Compound, Case, Functional, Result
gaseous Y(allyl)3, name: tris(allyl)yttrium, ωB97X-D3(BJ), Y Hirshfeld charge 0.56 e; Hirshfeld charge on each allyl ligand -0.19 e
gaseous Y(OAc)3⁺, "doublet, cation of: tris(acetato)yttrium", ωB97X-D3(BJ), Y Hirshfeld charge 0.94 e; least positive Hirshfeld charge on one acetato ligand -0.19 e; most positive Hirshfeld charge on one acetato ligand 0.41 e; Hirshfeld spin population ρ_spin(Y) 0.00; lowest Hirshfeld spin population on one acetato ligand 0.00; highest Hirshfeld spin population on one acetato ligand 1
gaseous YH(tBu)2⁺, "doublet, rearranged, cation of: bis(tert-butyl)hydridoyttrium", ωB97X-D3(BJ), Y Hirshfeld charge 0.72 e; Hirshfeld spin population ρ_spin(Y) 0.12